Computed values

Task: estimate the LDA result for HfTa2C3 in P-3m1.
Answer: electronic DOS in a window of about ±0.2 eV centered on the Fermi energy 0.277 states/eV per atom

Task: estimate the PBE result for MnVAsSb in P3m1 (under an applied pressure of 4 GPa).
Answer: electronic DOS in a window of about ±0.2 eV centered on the Fermi energy 0.790 states/eV per atom, average vF 2.261 10⁵ m/s, degree of spin polarisation around EF -16.98 % and highest spin magnetic moment among all atomic sites 2.598 μB

Q: What does r2SCAN+rVV10 give for PbOS in P4/nmm?
A: The electronic DOS in a window of about ±0.2 eV centered on the Fermi energy is 0.627 states/eV per atom.

Q: What does PBE give for beta′-ZnAg in Pm-3m?
A: The electronic DOS in a window of about ±0.2 eV centered on the Fermi energy is 0.250 states/eV per atom and the average vF is 14.02 10⁵ m/s.

Task: estimate the PBE result for Pt4Pd in R-3m.
Answer: electronic DOS in a window of about ±0.2 eV centered on the Fermi energy 1.888 states/eV per atom, Hill shear modulus 52.94 GPa, Hill-averaged Young's modulus 147.5 GPa, elastic tensor component C11 319.5 GPa, elastic tensor component C12 193.8 GPa and elastic tensor component C13 182.3 GPa

Task: estimate the r2SCAN+rVV10 result for AuO2 (gold dioxide) in Fmmm (+3% (001) biaxial strain).
Answer: electronic DOS in a window of about ±0.2 eV centered on the Fermi energy 0.834 states/eV per atom, average vF 2.484 10⁵ m/s, total energy per atom referenced to zero strain 16.40 meV atom⁻¹ and average in-plane stress (σxx + σyy)/2 (tensile > 0) 5.487 GPa

Task: estimate the SCAN result for PtNiAl2 in P21 (-0.8% biaxial strain in the (010) plane) (remark: doubtful).
Answer: electronic DOS in a window of about ±0.2 eV centered on the Fermi energy 0.189 states/eV per atom

Q: What does PBE give for Zr3CN in R3c (+1.2% biaxial strain in the (0001) plane)?
A: The electronic DOS in a window of about ±0.2 eV centered on the Fermi energy is 0.793 states/eV per atom, the total energy per atom referenced to zero strain is 5.047 meV atom⁻¹ and the average in-plane stress (σxx + σyy)/2 (tensile > 0) is 4.409 GPa.

Q: What does PW91 give for Ge3Si3C2 in P3m1?
A: The electronic DOS in a window of about ±0.2 eV centered on the Fermi energy is 0.208 states/eV per atom.

Task: estimate the LDA result for Li2CdGe in Fm-3m.
Answer: electronic DOS in a window of about ±0.2 eV centered on the Fermi energy 0.330 states/eV per atom

Task: estimate the PBE+rVV10L result for orthorhombic nickel monosilicide in Pnma.
Answer: electronic DOS in a window of about ±0.2 eV centered on the Fermi energy 0.257 states/eV per atom

Q: What does PBE give for AuCu in Pm-3m?
A: The electronic DOS in a window of about ±0.2 eV centered on the Fermi energy is 0.322 states/eV per atom and the relative energy E_rel (reference: P-6m2 structure) is -72.65 meV atom⁻¹.